Relaxed structures from a DFT study of the In vacancy at the P core of the Lomer edge dislocation in InP (F-43m)

They can include metastable forms and reference structures, such as a clean host or a free molecule. Learned potentials proposed many of the starting structures, and made any amorphous part.

The defect in the dipole's cell (In279P280, charge -3), relaxed in r2SCAN:
559
Lattice="20.6708 -20.9767 -2.0937 20.6722 20.9767 2.0832 0 0 16.707" pbc="T T T"
In 20.623 -18.748 -0.008
P 22.806 -17.26 -0.008
P 18.623 -17.209 -0.006
In 21.231 -12.778 -0.008
In 25.377 -12.808 -0.009
In 17.161 -12.665 -0.005
In 13.017 -12.583 0.001
P 27.539 -11.362 -0.008
P 23.321 -11.269 -0.008
P 15.123 -11.197 -0.038
P 19.238 -11.216 -0.011
P 11.022 -11.077 -0.016
In 8.949 -6.903 -0.001
In 13.093 -6.902 -0.003
In 17.177 -6.843 -0.005
In 21.203 -6.739 -0.007
In 25.369 -6.729 -0.006
In 29.593 -6.657 -0.006
In 33.794 -6.659 -0.004
P 11.021 -5.523 -0.005
P 6.931 -5.421 -0.003
P 15.112 -5.423 -0.007
P 19.117 -5.239 -0.006
P 23.238 -5.224 -0.007
P 27.424 -5.171 -0.002
P 35.966 -5.178 -0.003
P 31.694 -5.072 -0.001
In 9.652 -1.212 -0.004
In 12.393 -1.212 -0.004
In 1.552 -0.755 0.002
In 5.715 -0.834 -0.001
In 16.331 -0.835 -0.005
In 20.494 -0.756 -0.003
In 24.72 -0.714 0.002
In 34.407 -0.683 -0.013
In 38.673 -0.722 -0.006
In 29.042 -0.592 -0.039
In 15.168 -9.761 2.05
In 33.177 2.763 1.965
P 27.569 9.803 2.043
P 20.216 -20.204 2.083
In 23.093 -15.783 2.078
In 18.954 -15.745 2.077
P 21.073 -14.253 2.079
P 25.257 -14.318 2.079
P 17.055 -14.096 2.079
In 19.275 -9.762 2.075
In 23.356 -9.76 2.079
In 27.546 -9.804 2.079
In 11.019 -9.69 2.084
P 8.921 -8.321 2.077
P 13.117 -8.322 2.074
P 17.221 -8.298 2.064
P 25.446 -8.259 2.08
P 21.296 -8.227 2.078
P 29.616 -8.221 2.081
In 11.021 -4.117 2.085
In 7.06 -4.003 2.085
In 14.984 -4.004 2.081
In 18.904 -3.765 2.08
In 23.034 -3.729 2.081
In 36.099 -3.651 2.088
In 27.301 -3.634 2.082
In 31.684 -3.498 2.085
P 9.072 -2.567 2.084
P 12.972 -2.569 2.083
P 5.248 -2.272 2.085
P 16.797 -2.273 2.081
P 20.887 -2.221 2.08
P 25.061 -2.199 2.083
P 38.33 -2.203 2.079
P 29.379 -2.077 2.07
P 34.012 -2.099 2.107
In 8.494 2.018 2.085
In 13.559 2.017 2.084
In 4.174 2.195 2.087
In 17.885 2.194 2.081
In 22.127 2.234 2.081
In 26.342 2.296 2.075
In 37.124 2.288 2.076
P 11.026 3.205 2.085
P 6.436 3.612 2.086
P 15.619 3.61 2.084
P 19.929 3.714 2.085
P 24.139 3.767 2.085
P 28.102 4.102 2.1
P 35.345 4.07 2.082
In 8.938 8.005 2.086
In 13.106 8.004 2.085
In 17.337 8.166 2.084
In 21.481 8.198 2.081
In 25.542 8.322 2.084
In 29.677 8.425 2.091
P 11.022 9.592 2.087
P 15.175 9.614 2.087
P 19.391 9.706 2.083
P 23.465 9.769 2.079
In 25.533 14.143 2.084
In 17.35 14.242 2.089
In 21.512 14.238 2.084
P 23.594 15.745 2.083
P 19.477 15.752 2.085
In 30.51 3.311 2.325
In 31.549 5.461 3.931
In 13.056 -12.544 4.1
P 15.161 -11.157 4.143
In 17.173 -6.856 4.149
P 33.597 6.979 4.136
In 27.534 11.228 4.138
In 20.691 -18.759 4.17
P 22.851 -17.256 4.169
P 18.723 -17.202 4.172
In 21.245 -12.773 4.165
In 25.386 -12.806 4.166
In 17.177 -12.654 4.16
P 27.545 -11.358 4.167
P 23.333 -11.264 4.168
P 19.257 -11.208 4.164
P 11.021 -11.082 4.173
In 8.946 -6.916 4.167
In 13.095 -6.915 4.162
In 21.203 -6.741 4.165
In 25.371 -6.727 4.167
In 29.593 -6.656 4.17
In 33.791 -6.657 4.171
P 11.021 -5.537 4.166
P 6.931 -5.429 4.169
P 15.112 -5.431 4.164
P 19.112 -5.246 4.161
P 23.238 -5.225 4.167
P 27.426 -5.168 4.167
P 35.964 -5.178 4.173
P 31.691 -5.068 4.172
In 9.652 -1.214 4.173
In 12.394 -1.215 4.172
In 1.555 -0.758 4.174
In 5.715 -0.836 4.172
In 16.333 -0.836 4.168
In 20.497 -0.757 4.166
In 24.727 -0.71 4.163
In 38.676 -0.718 4.161
In 29.038 -0.57 4.153
In 34.387 -0.616 4.206
P 7.93 0.622 4.173
P 14.118 0.62 4.172
P 3.743 0.744 4.175
P 18.307 0.742 4.17
P 22.509 0.772 4.172
P 26.736 0.848 4.175
P 36.671 0.841 4.173
P 32.829 1.413 4.232
P 30.614 1.455 4.229
In 11.022 4.802 4.171
In 6.641 5.106 4.173
In 15.402 5.104 4.17
In 19.616 5.19 4.168
In 23.744 5.228 4.163
In 27.729 5.548 4.152
In 35.607 5.505 4.159
P 8.914 6.436 4.173
P 13.13 6.435 4.173
P 17.454 6.657 4.172
P 21.629 6.724 4.169
P 25.61 6.906 4.178
P 29.655 7.125 4.211
In 11.021 11.163 4.174
In 15.168 11.171 4.175
In 19.358 11.214 4.171
In 23.434 11.22 4.167
P 17.269 12.714 4.175
P 25.482 12.691 4.153
P 13.098 12.755 4.177
P 21.413 12.753 4.169
In 19.686 17.245 4.172
In 23.812 17.216 4.169
P 21.829 18.759 4.171
In 15.195 -9.726 6.222
P 17.248 -8.274 6.243
P 29.378 -2.086 6.243
P 27.844 4.088 6.243
In 25.537 14.129 6.24
P 20.228 -20.208 6.258
In 23.118 -15.782 6.256
In 18.999 -15.736 6.256
P 25.274 -14.314 6.256
P 21.108 -14.243 6.258
P 17.113 -14.074 6.258
In 19.288 -9.757 6.251
In 23.365 -9.756 6.255
In 27.549 -9.803 6.256
In 11.026 -9.68 6.254
P 8.921 -8.316 6.259
P 13.126 -8.314 6.255
P 25.452 -8.254 6.256
P 21.307 -8.222 6.255
P 29.617 -8.219 6.258
In 11.023 -4.127 6.255
In 7.057 -4.008 6.257
In 14.988 -4.009 6.252
In 18.9 -3.777 6.253
In 23.031 -3.729 6.254
In 36.109 -3.66 6.265
In 27.292 -3.641 6.254
In 31.688 -3.508 6.265
P 9.073 -2.576 6.257
P 12.973 -2.577 6.256
P 5.248 -2.274 6.26
P 16.798 -2.276 6.255
P 20.881 -2.226 6.253
P 25.058 -2.196 6.252
P 38.334 -2.201 6.251
P 34.018 -2.119 6.277
In 8.504 2.015 6.261
In 13.544 2.014 6.26
In 4.205 2.189 6.263
In 17.845 2.187 6.259
In 22.033 2.217 6.261
In 26.137 2.273 6.256
In 37.272 2.259 6.255
In 29.967 2.769 6.333
In 33.443 2.781 6.309
P 11.024 3.206 6.26
P 6.454 3.613 6.262
P 15.594 3.611 6.259
P 19.87 3.718 6.26
P 24.001 3.776 6.259
P 35.569 4.079 6.26
P 31.701 4.529 6.303
In 8.94 8.006 6.261
In 13.102 8.005 6.261
In 17.325 8.168 6.26
In 21.462 8.203 6.256
In 25.516 8.336 6.264
In 29.597 8.528 6.261
P 11.021 9.595 6.262
P 15.167 9.617 6.263
P 19.375 9.712 6.26
P 23.438 9.78 6.261
P 27.491 9.882 6.264
In 17.349 14.242 6.262
In 21.511 14.237 6.257
P 23.598 15.737 6.25
P 19.476 15.752 6.26
In 20.696 -18.762 8.345
P 22.854 -17.256 8.345
P 18.73 -17.199 8.345
In 21.26 -12.768 8.345
In 25.393 -12.805 8.345
In 17.203 -12.643 8.343
In 13.129 -12.433 8.321
P 27.55 -11.357 8.345
P 23.345 -11.26 8.345
P 19.278 -11.197 8.346
P 11.02 -11.079 8.344
P 15.23 -11.088 8.344
In 8.945 -6.905 8.342
In 13.103 -6.906 8.341
In 17.175 -6.857 8.343
In 21.205 -6.741 8.345
In 25.371 -6.727 8.346
In 29.591 -6.659 8.349
P 11.024 -5.534 8.347
P 6.928 -5.423 8.349
P 15.119 -5.424 8.344
P 19.114 -5.246 8.345
P 23.239 -5.222 8.344
P 27.426 -5.166 8.347
In 9.653 -1.219 8.344
In 12.394 -1.22 8.343
In 5.72 -0.84 8.349
In 16.326 -0.843 8.345
In 20.482 -0.769 8.344
In 24.705 -0.728 8.344
In 38.688 -0.731 8.342
In 28.979 -0.644 8.349
P 7.933 0.62 8.348
P 14.113 0.618 8.347
P 18.296 0.739 8.346
P 22.488 0.765 8.348
P 26.705 0.843 8.345
P 36.687 0.839 8.346
In 11.023 4.801 8.349
In 15.394 5.104 8.348
In 19.6 5.192 8.347
In 23.718 5.24 8.343
In 27.707 5.509 8.327
In 35.683 5.513 8.336
P 8.92 6.438 8.35
P 13.126 6.437 8.349
P 17.442 6.66 8.349
P 21.609 6.732 8.347
P 25.604 6.902 8.35
P 33.786 7.138 8.339
In 19.348 11.218 8.348
In 23.419 11.227 8.348
In 27.493 11.293 8.343
P 25.441 12.734 8.347
P 21.4 12.759 8.349
In 19.69 17.244 8.348
In 23.817 17.204 8.343
P 21.836 18.753 8.344
In 33.793 -6.66 8.35
P 35.965 -5.178 8.356
P 31.691 -5.073 8.353
In 1.563 -0.765 8.35
In 34.411 -0.646 8.362
P 3.75 0.742 8.351
P 30.579 1.383 8.428
P 32.806 1.382 8.397
In 6.652 5.106 8.35
In 31.692 5.803 8.412
P 29.598 7.142 8.355
In 11.021 11.163 8.351
In 15.164 11.172 8.351
P 17.261 12.719 8.352
P 13.095 12.757 8.353
P 20.223 -20.202 10.436
In 23.114 -15.783 10.433
In 18.997 -15.74 10.434
P 25.272 -14.315 10.434
P 21.104 -14.243 10.434
P 17.11 -14.075 10.432
In 19.285 -9.757 10.439
In 23.361 -9.759 10.436
In 27.547 -9.807 10.435
In 11.023 -9.658 10.415
P 8.918 -8.305 10.437
P 13.128 -8.305 10.434
P 17.246 -8.273 10.446
P 25.448 -8.259 10.433
P 21.305 -8.222 10.437
P 29.617 -8.225 10.435
In 11.023 -4.12 10.432
In 7.06 -4.003 10.437
In 14.986 -4.007 10.433
In 18.898 -3.774 10.434
In 23.025 -3.734 10.435
In 27.282 -3.651 10.444
In 36.105 -3.652 10.445
In 31.693 -3.511 10.444
P 9.073 -2.57 10.435
P 12.974 -2.572 10.434
P 5.249 -2.271 10.44
P 16.797 -2.274 10.435
P 20.879 -2.225 10.435
P 25.051 -2.201 10.437
P 38.335 -2.204 10.434
In 8.505 2.013 10.437
In 13.542 2.012 10.435
In 4.208 2.188 10.439
In 17.839 2.186 10.434
In 22.022 2.213 10.435
In 26.107 2.257 10.433
In 37.285 2.256 10.428
P 11.024 3.205 10.438
P 6.457 3.613 10.438
P 15.59 3.611 10.436
P 19.863 3.718 10.436
P 23.987 3.777 10.433
P 27.81 4.086 10.427
P 35.575 4.079 10.426
In 8.943 8.005 10.439
In 13.102 8.004 10.439
In 17.323 8.169 10.438
In 21.457 8.206 10.435
In 25.513 8.334 10.434
In 29.581 8.545 10.418
P 11.022 9.594 10.439
P 15.166 9.617 10.439
P 19.372 9.713 10.436
P 23.438 9.78 10.438
P 27.481 9.894 10.438
In 25.531 14.14 10.447
In 17.349 14.241 10.445
In 21.51 14.237 10.44
P 23.592 15.745 10.441
P 19.475 15.753 10.439
In 15.192 -9.722 10.457
P 29.37 -2.095 10.451
P 34.015 -2.096 10.462
In 29.916 2.767 10.491
In 33.464 2.766 10.459
P 31.691 4.486 10.529
In 20.677 -18.755 12.525
P 22.839 -17.256 12.522
P 18.701 -17.199 12.523
In 21.24 -12.776 12.528
In 25.382 -12.808 12.525
In 17.175 -12.659 12.529
In 13.059 -12.485 12.524
P 27.542 -11.361 12.524
P 23.328 -11.266 12.526
P 19.251 -11.21 12.528
P 11.023 -11.043 12.513
In 8.949 -6.899 12.525
In 13.095 -6.901 12.523
In 17.178 -6.842 12.531
In 21.203 -6.739 12.526
In 25.364 -6.736 12.523
In 29.591 -6.665 12.524
In 33.795 -6.668 12.525
P 11.023 -5.523 12.525
P 6.931 -5.42 12.528
P 15.114 -5.422 12.525
P 19.118 -5.237 12.528
P 23.238 -5.224 12.526
P 27.419 -5.183 12.525
P 35.972 -5.194 12.518
P 31.693 -5.084 12.525
In 9.653 -1.215 12.523
In 12.394 -1.216 12.523
In 1.56 -0.758 12.532
In 5.719 -0.836 12.528
In 16.327 -0.839 12.525
In 20.485 -0.764 12.525
In 24.706 -0.728 12.529
In 38.686 -0.73 12.523
In 28.988 -0.619 12.544
P 7.932 0.623 12.526
P 14.114 0.621 12.525
P 3.748 0.745 12.529
P 18.298 0.742 12.524
P 22.492 0.77 12.525
P 26.704 0.849 12.525
P 36.686 0.844 12.52
In 11.023 4.801 12.527
In 6.65 5.106 12.528
In 15.396 5.104 12.525
In 19.603 5.192 12.525
In 23.72 5.237 12.522
In 27.701 5.505 12.516
In 35.686 5.507 12.508
P 8.919 6.437 12.528
P 13.127 6.437 12.527
P 17.445 6.66 12.527
P 21.613 6.732 12.524
P 25.606 6.902 12.524
P 29.578 7.157 12.509
P 33.805 7.153 12.498
In 11.022 11.159 12.529
In 15.169 11.167 12.53
In 19.36 11.211 12.529
In 23.432 11.22 12.531
In 27.522 11.26 12.549
P 13.098 12.75 12.529
P 17.271 12.708 12.528
P 25.467 12.71 12.538
P 21.412 12.753 12.529
In 19.691 17.242 12.528
In 23.814 17.215 12.527
P 21.832 18.76 12.527
P 15.173 -11.142 12.553
In 34.404 -0.62 12.554
P 30.575 1.445 12.601
P 32.806 1.44 12.566
In 31.691 5.87 12.59
P 20.211 -20.204 14.611
In 23.071 -15.782 14.614
In 18.908 -15.74 14.619
P 21.041 -14.255 14.613
P 25.244 -14.32 14.611
P 16.986 -14.093 14.612
In 19.279 -9.759 14.614
In 23.357 -9.76 14.614
In 27.545 -9.806 14.612
In 11.021 -9.665 14.617
In 15.184 -9.72 14.629
P 8.921 -8.303 14.614
P 13.121 -8.303 14.613
P 17.24 -8.276 14.618
P 25.446 -8.259 14.614
P 21.299 -8.225 14.613
P 29.616 -8.223 14.614
In 11.022 -4.115 14.614
In 7.061 -4.001 14.617
In 14.984 -4.003 14.613
In 18.902 -3.765 14.615
In 23.029 -3.729 14.614
In 27.281 -3.656 14.611
In 36.121 -3.675 14.602
In 31.694 -3.52 14.61
P 9.073 -2.565 14.614
P 12.973 -2.567 14.614
P 5.249 -2.27 14.617
P 16.796 -2.272 14.614
P 20.884 -2.219 14.615
P 25.056 -2.198 14.619
P 38.335 -2.203 14.612
P 29.373 -2.118 14.608
P 34.03 -2.143 14.604
In 8.501 2.016 14.616
In 13.546 2.015 14.614
In 4.197 2.192 14.618
In 17.85 2.19 14.613
In 22.039 2.22 14.614
In 26.129 2.263 14.619
In 37.259 2.252 14.612
P 11.024 3.207 14.616
P 6.449 3.614 14.616
P 15.598 3.612 14.614
P 19.878 3.72 14.614
P 24.011 3.779 14.611
P 27.842 4.089 14.609
P 35.549 4.083 14.599
In 8.94 8.004 14.618
In 13.107 8.003 14.618
In 17.336 8.166 14.619
In 21.48 8.197 14.621
In 25.541 8.319 14.621
In 29.653 8.502 14.614
P 11.023 9.592 14.618
P 15.175 9.613 14.619
P 19.391 9.705 14.619
P 23.465 9.768 14.619
P 27.538 9.842 14.643
In 25.533 14.145 14.618
In 17.357 14.233 14.614
In 21.513 14.238 14.616
P 23.594 15.747 14.616
P 19.478 15.752 14.617
In 29.936 2.754 14.745
In 33.432 2.794 14.671
P 31.673 4.631 14.793
P 32.751 1.258 16.562
P 33.479 6.973 16.647
P 7.928 0.624 16.704
P 14.118 0.622 16.702
P 3.741 0.744 16.706
P 18.305 0.742 16.699
P 22.506 0.772 16.699
P 26.731 0.836 16.689
P 36.657 0.83 16.692
In 11.024 4.802 16.705
In 6.633 5.107 16.706
In 15.416 5.105 16.705
In 19.651 5.192 16.708
In 23.817 5.234 16.713
In 27.841 5.484 16.721
In 35.554 5.474 16.711
P 31.687 5.658 16.746
P 8.911 6.434 16.705
P 13.137 6.433 16.705
P 17.476 6.653 16.705
P 21.681 6.718 16.705
P 25.731 6.888 16.706
P 29.907 6.993 16.656
In 11.022 11.161 16.707
In 15.17 11.169 16.707
In 19.358 11.214 16.705
In 23.431 11.222 16.703
In 27.518 11.274 16.711
P 17.27 12.714 16.707
P 25.464 12.715 16.704
P 13.099 12.752 16.709
P 21.412 12.754 16.703
In 19.692 17.245 16.705
In 23.815 17.216 16.703
P 21.833 18.761 16.704
P 30.569 1.446 16.811
